Simulation summary

| compound | system | functional | remark | result |
|---|---|---|---|---|
| clean TiN(100) | full inhibitor layer of HCOOH (bound by HCOOH → CHO2* + ½ H2), 5.6 molecules per nm² in a 1.78 nm² surface cell | r2SCAN+rVV10 | its electronic state is in doubt | mean d_O-Ti at the adsorbate-surface interface 2.06 Å; mean qB of the largest adsorbed fragment of each molecule -0.69 e; change in the cell's dipole moment from the uninhibited surface (positive if its positive end points outward) -0.75 e Å |
| clean C54-TiSi₂(001) | full inhibitor layer of acetylacetone (enol) (bound by Hacac → C5H7O2* + H*), 2.6 molecules per nm² in a 1.57 nm² surface cell | r2SCAN+rVV10 | the slab has a lower form | mean d_O-Ti at the adsorbate-surface interface 1.98 Å; mean d_C-Si at the adsorbate-surface interface 2.05 Å; mean d_O-Si at the adsorbate-surface interface 1.78 Å; mean qB of the largest adsorbed fragment of each molecule -1.13 e; change in the cell's dipole moment from the uninhibited surface (positive if its positive end points outward) 0.87 e Å |
| amorphous TiO₂ with 4.1 OH/nm² | inhibitor layer of ethanol (bound by EtOH + OH* → C2H5O* + H2O), 0.7 molecules per nm² in a 1.46 nm² surface cell | r2SCAN+rVV10 | one patch of a glass that a learned potential made; sensitive to the site | mean d_O-Ti at the adsorbate-surface interface 1.78 Å; mean qB of the largest adsorbed fragment of each molecule -0.47 e; change in the cell's dipole moment from the uninhibited surface (positive if its positive end points outward) 0.09 e Å |